With r²SCAN+rVV10, we obtain for Mo6CaTe8 (R-3) a crystal density of 7.28 g/cm³, a cohesive energy per atom of 4.35 eV/atom and a DOS(E_F) of 0.46 per eV per atom.